Computed values

free-standing (001) slab of monoclinic (P21/c) Hf0.5Zr0.5O2 with 6 cation layers, Hf and Zr in alternate planes, 2×1 cell, bare, doped with 2 Lu for Hf and 1 O vacancy per 53 Å² cell, dopants in the second cation layer at the face with the lower vacuum level before doping | one-shot HSE06 on r2SCAN+rVV10 orbitals and geometries (remark: the same calculation in r2SCAN+rVV10 missed its lab check) | segregation energy from the film's middle (negative if favorable): -0.165 eV per Lu
a free-standing (101) film of 6 cation layers cut from tetragonal (P42/nmc) ZrO2, indexed on a 3.6 × 3.6 × 5.2 Å cell, bare, doped with 2 Lu for Zr and 1 O vacancy per 45 Å² cell, dopants in the outermost cation layer | r2SCAN+rVV10 (remark: this method missed its lab check; the doped film is only metastable with the dopants in the middle) | segregation energy from the film's middle (negative if favorable): -0.400 eV per Lu
unsupported (0001)-oriented slab of 6 cation layers from the P-3m1 hexagonal polymorph of La2O3, indexed on a 3.9 × 3.9 × 6.1 Å cell, 2×2 cell, bare, doped with 1 Lu for La per 53 Å² cell, dopants in the outermost cation layer | PBEsol on r2SCAN+rVV10 geometries (remark: the same calculation in r2SCAN+rVV10 missed its lab check) | segregation energy from the film's middle (negative if favorable): 0.382 eV per Lu